DFT results

According to PBEsol, AgGeSiP3 in Cm has an incompressibility of 86 GPa. According to TASK, Pb substituting for Li in Li3NbO4 in I-43m (1 in 12) has a total magnetic moment per cell of 0.999 Bohr magnetons and a max. atomic spin moment m$_s$ of 0.451 Bohr magnetons. According to BLYP, ZrNi4Cu in F-43m has a near-Fermi-level density of states (DOS, window half-width ≈ 0.4 eV) of 0.686 states/eV per atom. According to HSE06, GaIn3N3As in Pm has a theoretical energy band gap of 0.00 eV. According to r²SCAN+rVV10, a (100)-oriented tetragonal CoFeLaB$_2$ surface in I$\bar{4}$m2 (film thickness 5.4 Å) has a work function φ of 3.92 eV. According to HSE06, Cd₂Ag₄Si₂SeSTe₆ in P1 has a crystallographic density D$_x$ of 5.553 g/cm3, an average nearest-neighbor distance of 2.500 Å, a lattice parameter a of 7.553 Å, a lattice parameter b of 7.561 Å, a lattice parameter c of 8.763 Å and a mean shortest distance from S to any other atom of 2.106 Å. According to HISS, a (100)-oriented orthorhombic Zn$_3$STe$_2$ surface in Imm2 (film thickness 12.4 Å) has a theoretical energy band gap of 3.14 eV. According to PBEsol, monoclinic Zn$_6$Ir$_3$Mg$_2$ in C2/m has a θ$_D$ from elastic constants of 291.8 K. At the r2SCAN level, orthorhombic Cd$_2$Zn$_2$S$_3$Se in Pmm2 shows an incompressibility of 66 GPa. At the rev-vdW-DF2 level, a (001)-oriented orthorhombic LaBa$_2$O$_3$ surface in Immm (film thickness 11.5 Å) shows a work function φ of 2.70 eV. According to r²SCAN+rVV10, Ru substituting for Ni (next to 3 Ge, 3 Ni, 1 Pt and 3 Si) in Pt3Ni5Ge3Si5 in Cm (1 in 10) has a near-Fermi-level density of states (DOS, window half-width ≈ 0.4 eV) of 0.285 states/eV per atom. At the PET-OMat-S (machine-learned potential) level, Pd substituting for Au in Sc2AuAl3 in R-3m (1 in 8) shows an energy of substitution of -0.56 eV.